DFT results

Task: estimate the r²SCAN result for LiRuF$_6$ [R$\bar{3}$, #148] (remark: doubtful).
Answer: volume 12 Å³/atom

Task: estimate the GGA-PBEsol result for Ga$_3$AlN$_4$ [P3m1, #156] ((0001) in-plane biaxial strain of +1.2%).
Answer: volume 11 Å³/atom

Task: estimate the HSE result for LiNiBr$_4$ [I$\bar{4}$, #82].
Answer: volume 33 Å³/atom

Task: estimate the GFN1-xTB (tight binding) result for InAl$_2$P$_3$ [I$\bar{4}$m2, #119] (+2% [001] uniaxial strain).
Answer: volume 23 Å³/atom

Task: estimate the DFT-LDA result for Hf4AlPb [I422].
Answer: volume 21 Å³/atom

Q: What does PET-OMat-S (machine-learned potential) give for Sc$_2$RuNi [P4/mmm, #123]?
A: The volume is 16 Å³/atom.

Task: estimate the WC result for SrMgZnGa$_2$ [I$\bar{4}$m2, #119].
Answer: volume 22 Å³/atom

Q: What does WC give for PtGeTe [Pmn2$_1$, #31]?
A: The volume is 21 Å³/atom.